Within r²SCAN+rVV10, Ba2UMg2As4 (C2/m) is found to have a shortest Mg–As bond length of 2.61 angstrom, a shortest U–As bond length of 2.91 angstrom and a shortest Ba–As bond length of 3.37 angstrom.